| Formula | Symmetry | System | Theory | Vacuum work function [eV] |
|---|---|---|---|---|
| VFe3Si2 | P-3m1 | (11-20) surface | DFT (r2SCAN) | 4.60 |